DFT results

Calculations on cubic CsRbAgBiCl6 in F-43m with DFT-PBEsol yield a formation enthalpy of -1.36 eV/atom.
With DFT-r2SCAN, we obtain for tetragonal ordered Hf0.5Zr0.5O2 in P-4m2 a formation enthalpy of -3.83 eV/atom.
With PET-OMat-S (machine-learned potential), we obtain for Cu3Au-type PtCu3 (in the PtNi3 lattice) a lowest ω_opt(Γ) (< 0 if imaginary) of 151.2 cm^-1.
Calculations on bridgmanite (magnesium metasilicate) (-0.75% uniaxial strain parallel to [100]) with DFT (LDA) yield a harmonic mean of the directional hole effective masses of 1.423 m_e, a strain energy of 0.697 meV/atom and a uniaxial tensile stress (negative in compression) of -3.343 GPa.